MgIrGe in P-62m; BLYP (remark: doubtful: it includes the strain energy of another functional's geometry); ΔEf -0.35 eV atom⁻¹
Hf2Fe3Sn intermetallic in P6_3/mmc, neutral Fe-site vacancy (V_Fe), 36-atom supercell; DFT-r2SCAN (remark: doubtful); M_tot per cell 26.96 Bohr magnetons